{"formula": "thermal ABC-type ALD of NbSi2 (A = NbBr5, B = SiCl4, C = H2) on Si-terminated NbSi2(10-12)", "case": "doses: 10 Pa for 2 s then 100 Pa for 10 s then 100 Pa for 10 s, with 5 s purges", "xc": "a mean-field microkinetic model on RPBE//rev-vdW-DF2 (worse than guessing on published processes)", "remark": "this model missed its lab check; some by-products' volatility is assumed; saturation is unsure, as dense layers rebuild the surface; etching; that may be false, as this functional puts deposition too far uphill; the amount may depend on the film's assumed reach", "net growth per cycle of niobium at a deposition temperature of 200 °C [atoms/nm²]": -4.1, "net growth per cycle of silicon at a deposition temperature of 200 °C [atoms/nm²]": -8.3, "net growth per cycle of niobium at a deposition temperature of 300 °C [atoms/nm²]": -5.0, "net growth per cycle of silicon at a deposition temperature of 300 °C [atoms/nm²]": -10, "net growth per cycle of niobium at a deposition temperature of 400 °C [atoms/nm²]": -5.0, "net growth per cycle of silicon at a deposition temperature of 400 °C [atoms/nm²]": -10}